Formula, System, Functional, Remark, Result
2H-WS₂ (P63/mmc) substitutionally doped with chlorine to 5.7×10²⁰ cm⁻³ (1.56% of the sulfur sites), "bulk layered compound, periodic impurities in the neutral charge state, lattice vectors from r2SCAN+rVV10 before doping, SOC off", TASK on r2SCAN+rVV10 geometries, not checked against measurements; its carriers are neither clearly free nor bound; the conduction band edge is ill-defined, dopant-induced energy shift of the lowest level arising from conduction-band-edge splitting in the majority-spin channel -0.252 eV; spectral weight of the lowest CBM-derived majority-spin level 16 %; shift ΔE of the second-lowest CBM-derived majority-spin level upon doping -0.077 eV; spectral weight of the second-lowest level into which the conduction band edge splits (majority spin) 55 %; shift on doping of the third-lowest level into which the conduction band edge splits (majority spin) 0.026 eV; spectral weight of the third-lowest level into which the conduction band edge splits (majority spin) 13 %
2H-MoS2 (P63/mmc) with Nb on 12.5% of the Mo sites (2.3×10²¹ cm⁻³), "bulk layered crystal, periodic array of neutral dopants, at the undoped r2SCAN+rVV10 lattice, no spin-orbit coupling", LAK on r2SCAN+rVV10 geometries, not checked against measurements, energy of the lowest split conduction-band-edge level in the doped crystal relative to the undoped edge 0.083 eV; Bloch spectral weight of the lowest-lying level of the split CB edge 71 %; shift of the second-lowest split CBM level upon doping 0.155 eV; fraction of conduction-band-edge spectral weight in the second lowest of the split levels 19 %
SiGe (F-43m) with C on 3.7% of the Ge sites (8.7×10²⁰ cm⁻³), "ordered alloy, periodic array of neutral dopants, at the undoped r2SCAN lattice, no spin-orbit coupling", r2SCAN, not checked against measurements, energy of the lowest split conduction-band-edge level in the doped crystal relative to the undoped edge -0.062 eV; Bloch spectral weight of the lowest-lying level of the split CB edge 83 %; shift of the second-lowest split CBM level upon doping 0.079 eV; fraction of conduction-band-edge spectral weight in the second lowest of the split levels 11 %
nitrogen-doped silicon (Fd-3m) with a substitutional dopant concentration of 3.9×10²⁰ cm⁻³ (0.781 at.%), "periodic impurity array (q = 0), undoped r2SCAN latt. params., site sym. 3m, w/o SOC", r2SCAN, "not checked against measurements; another form is close in energy, and other methods may prefer it", doping-induced shift of the lowest level of the split conduction band edge (minority spin) -0.099 eV; share of the minority-spin CBM spectral weight carried by the lowest split level 52 %; shift of the second-lowest minority-spin CBM-derived level upon doping 0.111 eV; spectral weight of the next-to-lowest minority-spin level formed by the splitting of the bottom of the conduction band 29 %; shift on doping of the third-lowest level into which the conduction band edge splits (minority spin) 0.230 eV; spectral weight of the third-lowest level into which the conduction band edge splits (minority spin) 17 %
Si (Fd-3m) with Bi on 3.12% of the Si sites (1.5×10²¹ cm⁻³), "periodic array of neutral dopants, at the undoped r2SCAN lattice, no spin-orbit coupling", HSE06 on r2SCAN geometries, not checked against measurements, energy of the lowest split conduction-band-edge level in the doped crystal relative to the undoped edge -0.211 eV; Bloch spectral weight of the lowest-lying level of the split CB edge 84 %; shift of the second-lowest split CBM level upon doping 0.300 eV; fraction of conduction-band-edge spectral weight in the second lowest of the split levels 12 %
phosphorus-doped germanium (Fd-3m) with a substitutional dopant concentration of 8.1×10²⁰ cm⁻³ (1.85 at.%), "neutral dopants in a periodic supercell, undoped r2SCAN lattice parameters, without SOC, CBM taken at L", HSE06 on r2SCAN geometries, not checked against measurements, energy of the lowest split conduction-band-edge level in the doped crystal relative to the undoped edge -0.176 eV; Bloch spectral weight of the lowest-lying level of the split CB edge 89 %; shift of the second-lowest split CBM level upon doping 0.477 eV; fraction of conduction-band-edge spectral weight in the second lowest of the split levels 10 %
"Ce-doped InGaZnO₄ (R3m, 11.1% of Ga sites substituted, 1.4×10²¹ cm⁻³)", "gallium and zinc occupying different crystal layers, neutral dopant superlattice, r2SCAN cell parameters of the undoped host, SOC excluded", LAK on r2SCAN geometries, "not checked against measurements; dopant states pin the Fermi level, so the carrier count is an estimate", dopant-induced energy shift of the lowest level arising from conduction-band-edge splitting in the majority-spin channel 0.078 eV; spectral weight of the lowest CBM-derived majority-spin level 76 %; shift ΔE of the second-lowest CBM-derived majority-spin level upon doping 0.787 eV; spectral weight of the second-lowest level into which the conduction band edge splits (majority spin) 15 %
SiGe (F-43m) with Bi on 3.7% of the Si sites (8.7×10²⁰ cm⁻³), "ordered alloy, periodic array of neutral dopants, at the undoped r2SCAN lattice, no spin-orbit coupling", TASK on r2SCAN geometries, not checked against measurements, energy of the lowest split conduction-band-edge level in the doped crystal relative to the undoped edge -0.103 eV; Bloch spectral weight of the lowest-lying level of the split CB edge 87 %; shift of the second-lowest split CBM level upon doping 0.276 eV; fraction of conduction-band-edge spectral weight in the second lowest of the split levels 11 %
4H-SiC (P63mc) with P on 2.78% of the Si sites (1.3×10²¹ cm⁻³), "periodic array of neutral dopants, site beside 4 C (quasi-cubic), at the undoped r2SCAN lattice, site symmetry 3m, no spin-orbit coupling", HSE06 on r2SCAN geometries, "not checked against measurements; another form is close in energy, and other methods may prefer it", energy of the lowest split conduction-band-edge level in the doped crystal relative to the undoped edge -0.088 eV; Bloch spectral weight of the lowest-lying level of the split CB edge 91 %; shift of the second-lowest split CBM level upon doping 0.017 eV; fraction of conduction-band-edge spectral weight in the second lowest of the split levels 8 %
3C-SiC (space group F-43m) doped with 3.0×10²¹ cm⁻³ Sn occupying 6.25% of the C sites, "periodic charge-neutral doping, pristine r2SCAN lattice constants, SOC not included", LAK on r2SCAN geometries, not checked against measurements; the conduction band edge is ill-defined, energy of the lowest split conduction-band-edge level in the doped crystal relative to the undoped edge -0.848 eV; Bloch spectral weight of the lowest-lying level of the split CB edge 29 %; shift of the second-lowest split CBM level upon doping 0.179 eV; fraction of conduction-band-edge spectral weight in the second lowest of the split levels 64 %
"hexagonal SiC (4H, P6₃mc) with 3.0×10²¹ Te atoms/cm³ occupying 6.25% of the C positions", "periodic neutral impurity centers of 3m symmetry, hexagonal site with a first shell of 4 Si, pristine r2SCAN lattice vectors, non-SOC calculation", HSE06 on r2SCAN geometries, "not checked against measurements; another form is close in energy, and other methods may prefer it; the conduction band edge is ill-defined", energy of the lowest split conduction-band-edge level in the doped crystal relative to the undoped edge -0.488 eV; Bloch spectral weight of the lowest-lying level of the split CB edge 16 %; shift of the second-lowest split CBM level upon doping -0.099 eV; fraction of conduction-band-edge spectral weight in the second lowest of the split levels 36 %; energy shift upon doping of the third-lowest level of the split conduction band minimum 0.248 eV; spectral weight of the third-lowest level into which the conduction band edge splits 28 %
2H-phase WSe₂ (P63/mmc) with 12.5% substitution of Nb for W (dopant density 2.0×10²¹ cm⁻³), "bulk layered compound, periodic impurities in the neutral charge state, lattice vectors from r2SCAN+rVV10 before doping, SOC off", HSE06 on r2SCAN+rVV10 geometries, not checked against measurements, doping-induced shift of the lowest level of the split conduction band edge (minority spin) 0.090 eV; share of the minority-spin CBM spectral weight carried by the lowest split level 85 %; shift of the second-lowest minority-spin CBM-derived level upon doping 0.187 eV; spectral weight of the next-to-lowest minority-spin level formed by the splitting of the bottom of the conduction band 10 %
"N-doped 4H-SiC (P6₃mc, 1.56% of C sites substituted, 7.6×10²⁰ cm⁻³)", "neutral dopant in a periodic supercell, quasi-cubic site with 4 Si neighbors, undoped r2SCAN lattice parameters, 3m site symmetry, without SOC", TASK on r2SCAN geometries, "not checked against measurements; another form is close in energy, and other methods may prefer it", energy of the lowest split conduction-band-edge level in the doped crystal relative to the undoped edge -0.262 eV; Bloch spectral weight of the lowest-lying level of the split CB edge 29 %; shift of the second-lowest split CBM level upon doping -0.017 eV; fraction of conduction-band-edge spectral weight in the second lowest of the split levels 66 %
"3C-SiC:As (F-43m, 1.56% of C sites, [As] = 7.6×10²⁰ cm⁻³)", "periodic charge-neutral doping, pristine r2SCAN lattice constants, SOC not included", HSE06 on r2SCAN geometries, not checked against measurements, energy of the lowest split conduction-band-edge level in the doped crystal relative to the undoped edge -0.253 eV; Bloch spectral weight of the lowest-lying level of the split CB edge 33 %; shift of the second-lowest split CBM level upon doping -0.012 eV; fraction of conduction-band-edge spectral weight in the second lowest of the split levels 66 %
carbon-doped GaAs (F-43m) with a dopant concentration of 6.9×10²⁰ atoms/cm³ (3.12% of the arsenic replaced), "periodic charge-neutral doping, pristine r2SCAN lattice constants, SOC not included", r2SCAN, not checked against measurements, energy of the lowest split conduction-band-edge level in the doped crystal relative to the undoped edge -0.134 eV; Bloch spectral weight of the lowest-lying level of the split CB edge 86 %; shift of the second-lowest split CBM level upon doping 0.365 eV; fraction of conduction-band-edge spectral weight in the second lowest of the split levels 11 %
tin-doped GaAs (F-43m) with a dopant concentration of 3.4×10²⁰ atoms/cm³ (1.56% of the gallium replaced), "periodic charge-neutral doping, pristine r2SCAN lattice constants, SOC not included", TASK on r2SCAN geometries, not checked against measurements, energy of the lowest split conduction-band-edge level in the doped crystal relative to the undoped edge -0.067 eV; Bloch spectral weight of the lowest-lying level of the split CB edge 88 %; shift of the second-lowest split CBM level upon doping 0.156 eV; fraction of conduction-band-edge spectral weight in the second lowest of the split levels 11 %
nitrogen-doped silicon (Fd-3m) with a substitutional dopant concentration of 7.7×10²⁰ cm⁻³ (1.56 at.%), "periodic impurity array (q = 0), undoped r2SCAN latt. params., site sym. 3m, w/o SOC", r2SCAN, "not checked against measurements; another form is close in energy, and other methods may prefer it", doping-induced shift of the lowest level of the split conduction band edge (minority spin) -0.127 eV; share of the minority-spin CBM spectral weight carried by the lowest split level 51 %; shift of the second-lowest minority-spin CBM-derived level upon doping 0.129 eV; spectral weight of the next-to-lowest minority-spin level formed by the splitting of the bottom of the conduction band 21 %; shift on doping of the third-lowest level into which the conduction band edge splits (minority spin) 0.316 eV; spectral weight of the third-lowest level into which the conduction band edge splits (minority spin) 23 %
4H-SiC (P63mc) with B on 1.56% of the C sites (7.6×10²⁰ cm⁻³), "periodic array of neutral dopants, site beside 4 Si (quasi-cubic), at the undoped r2SCAN lattice, site symmetry 3m, no spin-orbit coupling", r2SCAN, "not checked against measurements; another form is close in energy, and other methods may prefer it; its carriers are neither clearly free nor bound", doping-induced shift of the lowest level of the split conduction band edge (minority spin) 0.021 eV; share of the minority-spin CBM spectral weight carried by the lowest split level 64 %; shift of the second-lowest minority-spin CBM-derived level upon doping 0.089 eV; spectral weight of the next-to-lowest minority-spin level formed by the splitting of the bottom of the conduction band 30 %
silicon-doped InP (F-43m) with a dopant concentration of 6.1×10²⁰ atoms/cm³ (3.12% of the indium replaced), "periodic impurity array (q = 0), undoped r2SCAN+rVV10 latt. params., w/o SOC", LAK on r2SCAN geometries, not checked against measurements, energy of the lowest split conduction-band-edge level in the doped crystal relative to the undoped edge -0.152 eV; Bloch spectral weight of the lowest-lying level of the split CB edge 87 %; shift of the second-lowest split CBM level upon doping 0.441 eV; fraction of conduction-band-edge spectral weight in the second lowest of the split levels 11 %
"Nb-doped InGaZnO₄ (R3m, 25% of In sites substituted, 3.1×10²¹ cm⁻³)", "crystal with Ga and Zn in separate layers, periodic array of neutral dopants, at the undoped r2SCAN lattice, site symmetry 3m, no spin-orbit coupling", TASK on r2SCAN geometries, "not checked against measurements; another form is close in energy, and other methods may prefer it; dopant states pin the Fermi level, so the carrier count is an estimate", dopant-induced energy shift of the lowest level arising from conduction-band-edge splitting in the majority-spin channel 0.068 eV; spectral weight of the lowest CBM-derived majority-spin level 79 %; shift ΔE of the second-lowest CBM-derived majority-spin level upon doping 0.586 eV; spectral weight of the second-lowest level into which the conduction band edge splits (majority spin) 16 %
"C-substituted InAs (F-43m, In-site dopant fraction 6.25%, dopant concentration 1.1×10²¹ cm⁻³)", "periodic impurity array (q = 0), undoped r2SCAN+rVV10 latt. params., w/o SOC", r2SCAN, not checked against measurements; its carriers are neither clearly free nor bound; the conduction band edge is ill-defined, energy of the lowest split conduction-band-edge level in the doped crystal relative to the undoped edge -0.638 eV; Bloch spectral weight of the lowest-lying level of the split CB edge 71 %; shift of the second-lowest split CBM level upon doping 1.461 eV; fraction of conduction-band-edge spectral weight in the second lowest of the split levels 25 %
3C-SiC (space group F-43m) doped with 1.5×10²¹ cm⁻³ N occupying 3.12% of the Si sites, "periodic impurity array (q = 0), undoped r2SCAN latt. params., site sym. 3m, w/o SOC", TASK on r2SCAN geometries, not checked against measurements, doping-induced shift of the lowest level of the split conduction band edge (minority spin) -0.130 eV; share of the minority-spin CBM spectral weight carried by the lowest split level 20 %; shift of the second-lowest minority-spin CBM-derived level upon doping 0.158 eV; spectral weight of the next-to-lowest minority-spin level formed by the splitting of the bottom of the conduction band 65 %; shift on doping of the third-lowest level into which the conduction band edge splits (minority spin) 0.377 eV; spectral weight of the third-lowest level into which the conduction band edge splits (minority spin) 10 %
4H-SiC (P63mc) with Sb on 6.25% of the Si sites (3.0×10²¹ cm⁻³), "periodic array of neutral dopants, site beside 4 C (quasi-cubic), at the undoped r2SCAN lattice, site symmetry 3m, no spin-orbit coupling", LAK on r2SCAN geometries, "not checked against measurements; another form is close in energy, and other methods may prefer it", energy of the lowest split conduction-band-edge level in the doped crystal relative to the undoped edge -0.314 eV; Bloch spectral weight of the lowest-lying level of the split CB edge 81 %; shift of the second-lowest split CBM level upon doping -0.029 eV; fraction of conduction-band-edge spectral weight in the second lowest of the split levels 12 %
4H-SiC (P63mc) with Ge on 6.25% of the Si sites (3.0×10²¹ cm⁻³), "periodic array of neutral dopants, site beside 4 C (hexagonal), at the undoped r2SCAN lattice, site symmetry 3m, no spin-orbit coupling", TASK on r2SCAN geometries, "not checked against measurements; another form is close in energy, and other methods may prefer it", energy of the lowest split conduction-band-edge level in the doped crystal relative to the undoped edge 0.006 eV; Bloch spectral weight of the lowest-lying level of the split CB edge 29 %; shift of the second-lowest split CBM level upon doping 0.068 eV; fraction of conduction-band-edge spectral weight in the second lowest of the split levels 61 %; energy shift upon doping of the third-lowest level of the split conduction band minimum 0.307 eV; spectral weight of the third-lowest level into which the conduction band edge splits 8 %
Si (Fd-3m) substitutionally doped with 1.5×10²¹ cm⁻³ N (3.12 at.%), "periodic impurity array (q = 0), undoped r2SCAN latt. params., site sym. 3m, w/o SOC", LAK on r2SCAN geometries, "not checked against measurements; another form is close in energy, and other methods may prefer it", doping-induced shift of the lowest level of the split conduction band edge (minority spin) -0.138 eV; share of the minority-spin CBM spectral weight carried by the lowest split level 56 %; shift of the second-lowest minority-spin CBM-derived level upon doping 0.362 eV; spectral weight of the next-to-lowest minority-spin level formed by the splitting of the bottom of the conduction band 33 %
Ge (Fd-3m) with Te on 0.781% of the Ge sites (3.4×10²⁰ cm⁻³), "periodic array of neutral dopants, at the undoped r2SCAN lattice, no spin-orbit coupling, conduction band edge taken at L", LAK on r2SCAN geometries, not checked against measurements; its carriers are neither clearly free nor bound, energy of the lowest split conduction-band-edge level in the doped crystal relative to the undoped edge -0.331 eV; Bloch spectral weight of the lowest-lying level of the split CB edge 14 %; shift of the second-lowest split CBM level upon doping -0.032 eV; fraction of conduction-band-edge spectral weight in the second lowest of the split levels 77 %; energy shift upon doping of the third-lowest level of the split conduction band minimum 0.213 eV; spectral weight of the third-lowest level into which the conduction band edge splits 7 %
4H-SiC (P63mc) with Te on 1.56% of the Si sites (7.6×10²⁰ cm⁻³), "periodic array of neutral dopants, site beside 4 C (hexagonal), at the undoped r2SCAN lattice, site symmetry 3m, no spin-orbit coupling", TASK on r2SCAN geometries, "not checked against measurements; another form is close in energy, and other methods may prefer it", energy of the lowest split conduction-band-edge level in the doped crystal relative to the undoped edge -1.267 eV; Bloch spectral weight of the lowest-lying level of the split CB edge 9 %; shift of the second-lowest split CBM level upon doping -0.037 eV; fraction of conduction-band-edge spectral weight in the second lowest of the split levels 66 %; energy shift upon doping of the third-lowest level of the split conduction band minimum 0.076 eV; spectral weight of the third-lowest level into which the conduction band edge splits 19 %
"hexagonal SiC (4H, P6₃mc) with 1.3×10²¹ In atoms/cm³ occupying 2.78% of the C positions", "periodic neutral impurity centers of 3m symmetry, hexagonal site with a first shell of 4 Si, pristine r2SCAN lattice vectors, non-SOC calculation", HSE06 on r2SCAN geometries, "not checked against measurements; another form is close in energy, and other methods may prefer it", doping-induced shift of the lowest level of the split conduction band edge (minority spin) -0.003 eV; share of the minority-spin CBM spectral weight carried by the lowest split level 78 %; shift of the second-lowest minority-spin CBM-derived level upon doping 0.166 eV; spectral weight of the next-to-lowest minority-spin level formed by the splitting of the bottom of the conduction band 10 %
"ZnO:Sb (P63mc, [Sb] = 2.6×10²¹ cm⁻³, 6.25% of Zn sites)", "periodic array of neutral dopants, at the undoped r2SCAN lattice, site symmetry 1, no spin-orbit coupling", HSE06 on r2SCAN geometries, "not checked against measurements; another form is close in energy, and other methods may prefer it; its carriers are neither clearly free nor bound; the conduction band edge is ill-defined", energy of the lowest split conduction-band-edge level in the doped crystal relative to the undoped edge -2.426 eV; Bloch spectral weight of the lowest-lying level of the split CB edge 12 %; shift of the second-lowest split CBM level upon doping 0.465 eV; fraction of conduction-band-edge spectral weight in the second lowest of the split levels 69 %
3C-SiC (space group F-43m) doped with 1.5×10²¹ cm⁻³ N occupying 3.12% of the C sites, "periodic charge-neutral doping, pristine r2SCAN lattice constants, SOC not included", TASK on r2SCAN geometries, not checked against measurements, energy of the lowest split conduction-band-edge level in the doped crystal relative to the undoped edge -0.216 eV; Bloch spectral weight of the lowest-lying level of the split CB edge 33 %; shift of the second-lowest split CBM level upon doping -0.035 eV; fraction of conduction-band-edge spectral weight in the second lowest of the split levels 67 %
Ge (Fd-3m) with C on 1.85% of the Ge sites (8.1×10²⁰ cm⁻³), "periodic array of neutral dopants, at the undoped r2SCAN lattice, no spin-orbit coupling, conduction band edge taken at L", r2SCAN, not checked against measurements; the doped cell is a semimetal, energy of the lowest split conduction-band-edge level in the doped crystal relative to the undoped edge -0.230 eV; Bloch spectral weight of the lowest-lying level of the split CB edge 72 %; shift of the second-lowest split CBM level upon doping 0.402 eV; fraction of conduction-band-edge spectral weight in the second lowest of the split levels 26 %
carbon-doped GaAs (F-43m) with a dopant concentration of 8.1×10²⁰ atoms/cm³ (3.7% of the arsenic replaced), "periodic charge-neutral doping, pristine r2SCAN lattice constants, SOC not included", HSE06 on r2SCAN geometries, not checked against measurements, energy of the lowest split conduction-band-edge level in the doped crystal relative to the undoped edge -0.189 eV; Bloch spectral weight of the lowest-lying level of the split CB edge 81 %; shift of the second-lowest split CBM level upon doping 0.444 eV; fraction of conduction-band-edge spectral weight in the second lowest of the split levels 16 %